[LDA] perovskite BaTiO3 with 6 Ba replaced by Sr and 6 Ti by Hf in a supercell of 8 formula units, 1 SQS, stress = 0, SG Cc, pseudocubic a ≤ b ≤ c (remark: not checked against measurements): lattice parameter a = 4.015 angstrom, b-axis lattice constant = 4.015 angstrom, c = 4.025 angstrom, V_f.u. = 64.87 Å3, largest cell-angle deviation Δθ_max from 90° = 0.1 °
[LDA] cation-codoped polar orthorhombic ZrO2 containing Sr (6.25% of cation sites) and Ta (12.5% of cation sites), unstressed, disorder represented by a single Zr26Ta4Sr2O64 quasirandom cell (remark: not checked against measurements): lattice parameter a = 5.217 angstrom, b lattice parameter = 5.025 angstrom, lattice parameter c = 5.071 angstrom